Si(111) surface functionalized with an equimolar H/OH/SH monolayer at a strain of −2% | HSE06 hybrid DFT | ionisation potential: 5.10 eV | EA: 4.19 eV
diamond (111) terminated with 2/3 F and 1/3 H under −1.7% strain | HSE06 hybrid DFT | ionisation potential: 7.21 eV | EA: 1.87 eV
⅔ F + ⅓ Cl on the Si face of 3C-SiC(111) at +2.5% strain | r2SCAN | ionisation potential: 7.62 eV